Simulation summary

formula & symmetry & theory & enthalpy of formation [eV atom⁻¹] \\
\hline
CdV$_2$SnO$_6$ & R3 & PBEsol & -1.9 \\
TaW$_3$S$_8$ & P$\bar{6}$m2 & PBE+D3(BJ) & -1.0 \\